[rVV10] PdZrWSe6 [Cm]: min. optical phonon freq. at Γ (imag. as negative) = 49.23 cm⁻¹
[AM05] Ga4NPAs2 [I-42m], (100) surface, thickness t = 10.6 Å: calculated min. direct gap = 0.397 eV
[r2SCAN+rVV10] SiSe2 [P21/c], Ru substituting for Si (site 2 of 2), 1 in 8: substitution energy E_sub = 2.14 eV
[DFT-HSE06] AgH2SO5 [P-1]: calculated E_LUMO − E_HOMO = 0.000 eV
[DFT-r2SCAN] Mg5RhAg [P4/mmm], Au substitutional on Ag, substitution level 1/4: D(E) averaged from about 0.4 eV below to about 0.4 eV above EF = 0.385 states/eV per atom
[DFT-r2SCAN] IrIn6 [P4/mmm], Ge substituting for In (site 1 of 3), 1 in 24: length of lattice vector a = 4.722 Å, unit cell dimension c = 7.419 Å, mean dopant-site bond length (CN = 12) = 3.239 Å, ΔV/V (per-atom volumes) = -1.935 %
[PET-OMat-S+D3(BJ) (machine-learned potential)] digallium pentatelluride [Cmc2_1] (remark: without LO-TO splitting): maximum zone-center phonon frequency (no LO-TO splitting) = 240 cm⁻¹
[PET-OMAD-S (machine-learned potential)] NbZnGa [P4/nmm]: enthalpy of formation = -0.22 eV per atom
[revTPSS] promethium oxide [P-3m1], neutral O monovacancy (4-fold site), oxygen-rich, 30 atoms/cell (remark: doubtful: it includes the strain energy of another functional's geometry): E_f = 6.37 eV
[DFT-HSE06] ZnCdGe2P2As2 [C2]: enthalpy of formation = -0.19 eV per atom
[DFT-PBEsol] RbAlS2 [Ama2]: min. optical phonon freq. at Γ (imag. as negative) = 27.93 cm⁻¹
[mTASK] Pt5In [P-62m]: D(E) averaged from about 0.4 eV below to about 0.4 eV above EF = 0.916 states/eV per atom
[DFT-r2SCAN] CaMg2AsSb [P3m1], (11-20) surface, thickness t = 6.7 Å: surface energy γ = 0.80 J/m^2
[DFT-r2SCAN] Y2Pt3ZnGa4 [C222], Au substitutional on Pt (4-fold site), substitution level 1/9: substitution energy E_sub = 0.80 eV
[DFT-HSE06] Ni5Ge [Cmmm], (100) surface, thickness t = 7.1 Å (remark: doubtful: the cells may be in different spin or electronic states, so their differences needn't come from the stated change): D(E) averaged from about 0.2 eV below to about 0.2 eV above EF = 0.218 states/eV per atom, spin polarization near the Fermi level = 3.76 %, maximum site-projected spin moment = 1.033 Bohr magnetons
[DFT-PBEsol] MoPt3Ni3 [P6_3/m]: K0 = 266 GPa